Simulation summary

[r2SCAN+rVV10] cubic BaF2(111)/SiO2(110) (I-42d) stack: minimum interfacial distance = 1.62 angstrom